Computed values

| compound | space group | system | theory | magnetic moment [μB per atom] |
|---|---|---|---|---|
| CoFeSi | #62 | (010) facet, 7.4 Å film | vdW-DF2 | 0.9 |